Calculated properties

Fe2Co2Ni (space group I4mm) was studied in MACE-MPA-0 (machine-learned potential), where its lowest optical-branch frequency at the BZ center (negative for an imaginary mode) equals 156.4 cm-1.